Simulation summary

Task: estimate the transition-state theory on optB88-vdW//r2SCAN+rVV10 (no better than guessing on published processes) result for the initial uptake of B2H6 with no inhibitor on Si0.5Ge0.5(100)-(2×1) surface with one H per dimer atom versus an amorphous SiO2 surface with 4.1 OH per nm² (p_precursor = 10 Pa) (remark: r2SCAN+rVV10 missed its lab check on sticking probabilities; first steps on ideal surfaces, not a film's selectivity; one patch of a glass that a learned potential made; the slab has a lower form; this approach missed its lab check on selectivity; uptake on H-terminated SiGe may be too low).
Answer: log10 of the uptake rate on H-terminated SiGe over that on SiO2 at 400 °C -2.9, log10 of the uptake rate on H-terminated SiGe over that on SiO2 at 500 °C -2.3 and log10 of the uptake rate on H-terminated SiGe over that on SiO2 at 600 °C -1.9